Simulation summary

At the PBEsol ΔSCF on r2SCAN+rVV10 geometries level, a surface W atom (bonded to 10 W, and to N of the adsorbate; level with the adsorbate-free surface's top heavy atom) beside the adsorbed product of the step aniline → NHPh* + H* (aniline dissociates at a bond to H) on bare W(110) (coverage 0.88 per nm²) (remark: its lab check passed, but had no case like this; the product may have lower forms) shows a W 4f7/2 binding energy (referenced to the Fermi level, calibrated to one measured line) of 31.36 eV and a W 4f7/2 core-level shift with respect to the substrate line of -0.03 eV.